Simulation summary

silver calcium tin selenide (Ag2CaSnSe4) (#121)
functional: HSE06 hybrid DFT
me*: 0.19 m₀

Ag2PbGeCl6 (#146)
functional: B3PW91
calculated minimum vertical band gap: 4.648 eV

thallium silver indium chloride (TlAg2InCl6) (#148)
functional: DFT (PBEsol)
volume: 28.2 Å3/atom

MnIr3Al2 (P-3m1)
functional: DFT-LDA
magnetic moment per atom: 0.68 μ_B/atom

aluminum gallium nitride (Al4GaN5) (#71)
functional: r2SCAN+D3(BJ)-ATM
volume: 8.4 Å3/atom

Mo3Cr5 (P4/mmm)
functional: DFT (PBEsol)
volume: 12.8 Å3/atom

lithium sodium iodide (LiNa3I4) (#121)
functional: DFT (PBEsol)
Debye temperature from elastic constants: 78.34 K

Cu-Pt-Ni compound Cu2PtNi (#47)
functional: r2SCAN meta-GGA
Debye temperature from elastic constants: 318.6 K

La6AsP2Sb3 (#12)
functional: PET-MAD-S 1.6 (machine-learned potential)
volume: 31.4 Å3/atom

Fr2Tl2IBr3 (Pm)
functional: DFT (PBEsol)
volume: 43.5 Å3/atom

CsRbHOCl (#1)
functional: DFT (PBEsol)
remark: doubtful
hole effective mass (harmonic mean over directions): 1.957 m₀

calcium selenide (CaSe2) (#12)
functional: PBEsol+D3(BJ)
remark: doubtful: the gap is so narrow that the bands may be crossed or inverted
calculated minimum vertical band gap: 0.052 eV

SrSc2Te4 (P2/m)
functional: HSE06 hybrid DFT
hole effective mass (harmonic mean over directions): 0.278 m₀

Ta-W-Mo compound Ta4WMo (#123)
functional: HSEsol
electronic DOS in a window of about ±0.2 eV centered on the Fermi energy: 0.764 states/eV per atom

Li3PSe3S (Cm)
functional: DFT (PBEsol)
volume: 21.5 Å3/atom

Ba-Pt-Zn compound BaPt2Zn2 (#139)
functional: r2SCAN meta-GGA
unit-cell parameter a: 4.365 Å
c: 10.97 Å
mass density: 10.46 g/cm^3
avg. NN distance rNN: 2.741 Å
shortest Pt–X distance (X in the first shell): 2.583 Å
longest Pt bond length in the first coordination shell: 2.721 Å